Simulation summary

a free-standing (101) film of 8 cation layers cut from non-polar orthorhombic (Pbcn) ZrO2, indexed on a 5.0 × 5.6 × 5.2 Å cell, bare; PBEsol on r²SCAN+rVV10 geometries (remark: not checked against measurements; the Pbcn crystal isn't quite a minimum; the film left that phase as it relaxed, and what it became depends on the search); surface excess energy per unit area relative to the parent crystal, averaged over both sides 0.948 J/m^2; relative energy ΔE referenced to monoclinic P21/c bulk 459.4 meV per cation; vacuum-level difference ΔE_vac between the two sides (absolute value) 0.01 eV
β-Si3N4, C–C complex (C_N–C_N), charge state 0, at the N site with 3 Si neighbors at 1.73 Å; DFT-r2SCAN (remark: such values missed their lab check); initial-state N 1s core-level binding-energy shift relative to the perfect crystal, averaged over 3 atoms 2.6 Å from the defect center -0.35 eV; initial-state N 1s core-level binding-energy shift relative to the perfect crystal, averaged over 5 atoms 3.2 Å from the defect center -0.11 eV